crystal  space group  method  remark  highest-frequency Γ mode without LO–TO splitting [cm⁻¹]
L12 CrPt3  Pm-3m  SevenNet-0 (machine-learned potential)  without LO-TO splitting  136